EuAg2Si2 (I4/mmm), +1.6% biaxial strain in the (110) plane, other dimensions held by r2SCAN meta-GGA => magnetic moment 1.4 μ_B/atom
Fe2TlTe3 (Cmcm), spins up-down-up-down by AM05 => magnetic moment 0.0 μ_B/atom
cubic Co3Ni (Pm-3m, no. 221), at 8 GPa by r2SCAN meta-GGA => magnetic moment 1.5 μ_B/atom
alpha-O (C2/m, no. 12), +2% strain along [010], no Poisson relaxation by HSE06+D3 (remark: doubtful: a reported test of magnetic order or of stability may not show what is said of it) => magnetic moment 1.0 μ_B/atom
hexagonal Sr3MnN3 (P63/m, no. 176), biaxially strained by +0.5% in the (0001) plane by DFT (PBEsol) => magnetic moment 0.2 μ_B/atom
Dy2IrRu3Si4 (C222) by DFT (PBEsol) => magnetic moment 0.9 μ_B/atom
Ni7Al (I4/mmm) by r2SCAN meta-GGA => magnetic moment 0.4 μ_B/atom
monoclinic Ag4Fe2Sn2Se7S (Pm, no. 6), at 2 GPa by r²SCAN+rVV10 => magnetic moment 0.0 μ_B/atom
tetragonal NiPd2Fe (P4/mmm, no. 123), biaxially strained by -1% in the (001) plane by HSE03 => magnetic moment 1.3 μ_B/atom
TiMn2In (P4/mmm), on the lattice of TiMn2Al by TM (remark: doubtful) => magnetic moment 0.7 μ_B/atom
tetragonal Co3Al4 (I4/mmm, no. 139) by HSE06 hybrid DFT => magnetic moment 0.5 μ_B/atom
tetragonal K3CrO8 (I-42m, no. 121) by RS-DDH => magnetic moment 0.1 μ_B/atom
Co5In2Ni (R3m), +2% biaxial strain in the (10-10) plane, other dimensions held by HSE06 hybrid DFT (remark: doubtful: the cells may be in different spin or electronic states, so their differences needn't come from the stated change) => magnetic moment 1.4 μ_B/atom
monoclinic IrPtCo6Si4 (Pm, no. 6), biaxially strained by +1% in the (001) plane by mBEEF => magnetic moment 0.4 μ_B/atom
NpSi2 (C2/c), +4.5% biaxial strain in the (001) plane, other dimensions held by HSE06 hybrid DFT => magnetic moment 0.0 μ_B/atom
orthorhombic PdCrO4 (Cmmm, no. 65), moments aligned ↑↑↓ by rMS-RPBEl => magnetic moment 0.1 μ_B/atom
trigonal PdRuF6 (P-3, no. 147) by optPBE-vdW => magnetic moment 0.1 μ_B/atom
tetragonal UAg2Si2 (I4/mmm, no. 139) by r2SCAN meta-GGA => magnetic moment 0.0 μ_B/atom
Mg6MnAs2 (P-62m), +0.75% uniaxial strain along [0001] by PBEsol+SOC => magnetic moment 0.4 μ_B/atom
trigonal KLiVF6 (P312, no. 149) by OFR2 => magnetic moment 0.1 μ_B/atom
trigonal Hf2SnV2Se10 (P-3m1, no. 164) by r2SCAN meta-GGA => magnetic moment 0.1 μ_B/atom
cubic Laves phase EuRh2 by r2SCAN meta-GGA => magnetic moment 2.1 μ_B/atom
YUO4 (P4/mmm), +2.4% biaxial strain in the (001) plane by HSE06 hybrid DFT => magnetic moment 0.2 μ_B/atom
trigonal BaIrRhO6 (P-31m, no. 162) by HSE06 hybrid DFT (remark: doubtful: a missing or small moment may come from starting with too little spin, or none) => magnetic moment 0.0 μ_B/atom
tetragonal Pd4Ni (I4/mmm, no. 139) by HSE06 hybrid DFT => magnetic moment 0.5 μ_B/atom
cubic FeCo3 (Pm-3m, no. 221), in the unit cell of TiCo3 by PBEsol+SOC => magnetic moment 1.9 μ_B/atom
tetragonal PuCu2Si2 (I4/mmm, no. 139) by HSE06 hybrid DFT => magnetic moment 0.0 μ_B/atom
monoclinic Mn6ZnSn (Pm, no. 6), at 4 GPa by HISS (remark: doubtful: the cells may be in different spin or electronic states, so their differences needn't come from the stated change) => magnetic moment 0.1 μ_B/atom
tetragonal YFeC2 (P4/nmm, no. 129) by OFR2 => magnetic moment 0.2 μ_B/atom
tetragonal CrMnPd6 (P4/mmm, no. 123), in the unit cell of CrMnNi6 by GAM => magnetic moment 0.8 μ_B/atom
Hf2TaVS8 (P3m1) by r2SCAN meta-GGA => magnetic moment 0.1 μ_B/atom
tetragonal Pt4NiCu3 (P4/mmm, no. 123), +3% uniaxial strain parallel to [100] by rVV10 => magnetic moment 0.2 μ_B/atom